First-principles data

Q: What does r²SCAN give for ErSi in Pnma?
A: The bulk modulus B_0 is 100 GPa.

Q: What does r²SCAN give for Ti4Fe8GeSi3 in R-3m?
A: The bulk modulus B_0 is 246 GPa.

Q: What does r²SCAN give for Zr6CCl14 in Cmce?
A: The bulk modulus B_0 is 24 GPa.

Q: What does r²SCAN give for CaRhCu in Imma?
A: The bulk modulus B_0 is 106 GPa.